We ran rev-vdW-DF2//r2SCAN+rVV10 on the reaction Hf(CH3CN)* + CH3CN(g) → Hf(CH3CN)2* at a top Hf atom (originally bonded to 6 F) on HfF4 (100) surface (lateral cell area of 1.52 nm²) (remark: not checked against measurements; a state may be metastable) and found that its ligand-uptake reaction energy is -0.87 eV.

When the reaction YCl3* + NH3(g) → YCl3(NH3)* at a top Y atom (originally bonded to 5 O) on clean bixbyite Y2O3(111) (lateral cell area of 1.94 nm²) is calculated with RPBE//r2SCAN+rVV10 (remark: not checked against measurements; a state may be metastable), the ligand-uptake reaction energy is -0.25 eV.

We ran HSE06-D3(BJ)//r2SCAN+rVV10 on the reaction Al(NMe2)2* + F* + Ga(NMe2)3(g) → Al(NMe2)3* + GaF(NMe2)2(g) at a top Al atom (originally bonded to 5 F) on α-AlF3, (11-20) surface (lateral cell area of 1.39 nm²) (remark: not checked against measurements; a state may be metastable) and found that its ligand-uptake reaction energy is 1.41 eV.

We ran ωB97M-V//r2SCAN+rVV10 on the reaction Sn(tfac)3* + Htfac(g) → Sn(tfac)4* + H* (on O) (tfac = trifluoroacetylacetonate) at a top Sn atom (originally bonded to 5 O) on clean (110) facet of rutile-structured SnO2 (lateral cell area of 1.29 nm²) (remark: not checked against measurements; a state may be metastable; crowded by its periodic images; sensitive to the slab's thickness) and found that its ligand-uptake reaction energy is -1.04 eV.

We ran ωB97M-V//r2SCAN+rVV10 on the reaction Hf(HCOO)* + F* + HCOOH(g) → Hf(HCOO)2* + HF(g) at a top Hf atom (originally bonded to 6 F; already out on the surface, 6.3 Å from its lattice site) on fluorinated monoclinic HfO2(-111), with 18.3 F per nm² (in a rebuilt form of the surface, 1.31 nm² cell) (remark: not checked against measurements; includes a rearrangement of the surface; the surface has many rebuilt forms, and lower ones may exist; the surface is metastable, as it has a lower form) and found that its ligand-uptake reaction energy is -0.53 eV.

We ran HSE06-D3(BJ)//r2SCAN+rVV10 on the reaction Ga(OH)2* + F* + H2O(g) → Ga(OH)3* + HF(g) at a top Ga atom (originally bonded to 5 F) on GaF3(01-12) at its fivefold site (2.01 nm² cell) (remark: not checked against measurements) and found that its ligand-uptake reaction energy is 0.06 eV.

We ran ωB97M-V//r2SCAN+rVV10 on the reaction Sc* + DME(g) → Sc(DME)* (DME = 1,2-dimethoxyethane) at a top Sc atom (originally bonded to 5 F) on ScF3(100), fivefold site (lateral cell area of 1.62 nm²) (remark: not checked against measurements; includes a rearrangement of the surface) and found that its ligand-uptake reaction energy is -2.31 eV.

We ran RPBE//r2SCAN+rVV10 on the reaction Zr(PMe3)* + PMe3(g) → Zr(PMe3)2* at a top Zr atom (originally bonded to 6 F) on glassy ZrF4 (lateral cell area of 1.39 nm²) (remark: not checked against measurements; a state may be metastable; one site of one small amorphous model) and found that its ligand-uptake reaction energy is 0.71 eV.

We ran r2SCAN+rVV10 on the reaction La(acnac)* + Hacnac(g) → La(acnac)2* + H* (on O) (acnac = 4-iminopent-2-en-2-olate) at a top La atom (originally bonded to 6 O) on bare hexagonal La2O3(0001) (1.20 nm² cell) (remark: not checked against measurements; crowded by its periodic images) and found that its ligand-uptake reaction energy is -1.78 eV.

When the reaction MgCl2(PEt3)* + PEt3(g) → MgCl2(PEt3)2* at a top Mg atom (originally bonded to 5 O) on bare MgO(100) (1.41 nm² cell) is calculated with r2SCAN+rVV10 (remark: not checked against measurements; a state may be metastable; crowded by its periodic images), the ligand-uptake reaction energy is -0.66 eV.

When the reaction La(tfac)* + Cl* + Htfac(g) → La(tfac)2* + HCl(g) (tfac = trifluoroacetylacetonate) at a top La atom (originally bonded to 8 Cl) on LaCl3(10-10) (1.96 nm² cell) is calculated with HSE06-D3(BJ)//r2SCAN+rVV10 (remark: not checked against measurements), the ligand-uptake reaction energy is -0.05 eV.

We ran rev-vdW-DF2//r2SCAN+rVV10 on the reaction Co(N2H4)* + N2H4(g) → Co(N2H4)2* at a top Co atom (originally bonded to 5 Cl) on CoCl2 (10-14) surface (lateral cell area of 1.49 nm²) (remark: not checked against measurements; its electronic state is in doubt) and found that its ligand-uptake reaction energy is -1.58 eV.

We ran RPBE//r2SCAN+rVV10 on the reaction CdBr* + F* + HBr(g) → CdBr2* + HF(g) at a top Cd atom (originally bonded to 7 F) on CdF2(111) (1.50 nm² cell) (remark: not checked against measurements) and found that its ligand-uptake reaction energy is -0.65 eV.

When the reaction In(OCH3)* + CH3OH(g) → In(OCH3)2* + H* (on O) at a top In atom (originally bonded to 5 O) on bare bixbyite In2O3(111) (1.78 nm² cell) is calculated with rev-vdW-DF2//r2SCAN+rVV10 (remark: not checked against measurements; a state may be metastable), the ligand-uptake reaction energy is -0.71 eV.

When the reaction In(PEt3)* + PEt3(g) → In(PEt3)2* at a top In atom (originally bonded to 6 F) on InF3 (01-12) surface (lateral cell area of 1.17 nm²) is calculated with ωB97M-V//r2SCAN+rVV10 (remark: not checked against measurements; a state may be metastable; crowded by its periodic images), the ligand-uptake reaction energy is -0.21 eV.

We ran HSE06-D3(BJ)//r2SCAN+rVV10 on the reaction Hf* + F* + H(Me2amd)(g) → Hf(Me2amd)* + HF(g) (Me2amd = N,N'-dimethylacetamidinate) at a top Hf atom (originally bonded to 6 F) on HfF4 (-111) surface (lateral cell area of 1.78 nm²) (remark: not checked against measurements) and found that its ligand-uptake reaction energy is -0.64 eV.

When the reaction Al(OCH3)2* + CH3OH(g) → Al(OCH3)3* + H* (on O) at a top Al atom (originally bonded to 3 O) on Al2O3(0001) (α phase, bare surface) (lateral cell area of 1.37 nm²) is calculated with RPBE//r2SCAN+rVV10 (remark: not checked against measurements), the ligand-uptake reaction energy is -2.46 eV.

We ran HSE06-D3(BJ)//r2SCAN+rVV10 on the reaction Mn(NMe3)* + NMe3(g) → Mn(NMe3)2* at a top Mn atom (originally bonded to 5 Cl) on MnCl2 (10-14) surface (lateral cell area of 1.58 nm²) (remark: not checked against measurements; a state may be metastable) and found that its ligand-uptake reaction energy is -0.33 eV.

We ran rev-vdW-DF2//r2SCAN+rVV10 on the reaction Sn* + F* + CH3SH(g) → Sn(SCH3)* + HF(g) at a top Sn atom (originally bonded to 6 F) on SnF4(001) (1.65 nm² cell) (remark: not checked against measurements) and found that its ligand-uptake reaction energy is -0.54 eV.

We ran HSE06-D3(BJ)//r2SCAN+rVV10 on the reaction Co* + CF3COOH(g) → Co(CF3COO)* + H* (on O) at a top Co atom (originally bonded to 5 O) on CoO (100) surface, no adsorbates (lateral cell area of 1.42 nm²) (remark: not checked against measurements) and found that its ligand-uptake reaction energy is -1.66 eV.

When the reaction Ni* + Htfac(g) → Ni(tfac)* + H* (on O) (tfac = trifluoroacetylacetonate) at a top Ni atom (originally bonded to 5 O) on NiO (100) surface, no adsorbates (lateral cell area of 1.38 nm²) is calculated with RPBE//r2SCAN+rVV10 (remark: not checked against measurements), the ligand-uptake reaction energy is 0.70 eV.

We ran HSE06-D3(BJ)//r2SCAN+rVV10 on the reaction Ni* + TMEDA(g) → Ni(TMEDA)* (TMEDA = tetramethylethylenediamine) at a top Ni atom (originally bonded to 5 F) on NiF2 (110) surface (lateral cell area of 1.20 nm²) (remark: not checked against measurements) and found that its ligand-uptake reaction energy is -2.68 eV.

When the reaction Cu* + Cl* + H2(g) → CuH* + HCl(g) at a top Cu atom (originally bonded to 3 Cl) on CuCl (110) surface (lateral cell area of 1.60 nm²) is calculated with r2SCAN+rVV10 (remark: not checked against measurements; the whole slab distorted, so it may not be the real surface), the ligand-uptake reaction energy is 0.50 eV.